{"compound": "211 MAX phase vanadium aluminum carbide", "method": "revTPSS", "remark": "the same as without the splitting, since it is a metal in revTPSS", "highest zone-centre mode frequency (LO/TO splitting included) [cm^-1]": 720}
{"compound": "perovskite NGO", "method": "RPBE", "highest zone-centre mode frequency (LO/TO splitting included) [cm^-1]": 607}
{"compound": "cubic silicon pyrophosphate", "space_group": "Pa-3", "method": "DFT-r2SCAN", "highest zone-centre mode frequency (LO/TO splitting included) [cm^-1]": 1362}
{"compound": "olivine lithium nickel phosphate", "method": "revPBE", "highest zone-centre mode frequency (LO/TO splitting included) [cm^-1]": 1093}